First-principles data

crystal  symmetry  system  method  remark  result
ordered Ga$_{0.75}$Al$_{0.25}$P$_{0.5}$Sb$_{0.25}$As$_{0.25}$  Pm  2/2 superlattice  PET-OMat-S (machine-learned potential)  -  elastic Debye temperature 341.3 K
Re1 V1 Zr1  Imma  -  DFT (PBE)  -  density of states within about 0.4 eV of the Fermi level 0.670 states/eV per atom
ordered In$_{0.5}$Ga$_{0.5}$P$_{0.5}$As$_{0.5}$  Pmm2  1/1 superlattice  r2SCAN+rVV10  -  hole mass (harmonic mean over directions) 0.135 m_e
Au1 Pd1  P$\bar{6}$m2  -  DFT-LDA  -  volume 15.5 Å³/atom
ordered Sn$_{0.125}$Ge$_{0.125}$Si$_{0.75}$  P3m1  1/1 superlattice  r2SCAN+rVV10+SOC  -  calculated band gap 0.00 eV
Na2TaNbO6  Pmm2  1 + 1 superlattice  PW91  doubtful: it includes the strain energy of another functional's geometry  energy of formation -2.61 eV/atom
Bi1 Sb1 Se1 Te2  -  free-standing 2D crystal, parallel-stacked bilayer, Te on top of Te  PET-MAD-S 1.6+D3(BJ) (machine-learned potential)  -  binding energy of the two layers 0.191 J/m²
Cu1 La1 Sn1  P6$_{3}$/mmc  -  DFT (PBE)  doubtful: the average over energy may be far from the value at the Fermi level itself, and can even change the other way  density of states within about 0.4 eV of the Fermi level 0.495 states/eV per atom
ordered InP$_{0.5}$As$_{0.5}$  P$\bar{4}$m2  -  PBEsol+D3(BJ)  doubtful: the gap is so narrow that the bands may be inverted  mean electron mass 0.02 m_e
CoCuAs2P2  P-1  2 + 2 superlattice  MACE-MPA-0 (machine-learned potential)  -  volume 15.9 Å³/atom
Ba2 Br1 F2 I1  P2$_{1}$/m  2/2 superlattice  DFT (PBE)  doubtful  hole mass (harmonic mean over directions) 1.354 m_e
WSe2  -  sheet, two layers, turned 180°, Se over a hollow  DFT (PBE)  -  calculated smallest direct gap 1.694 eV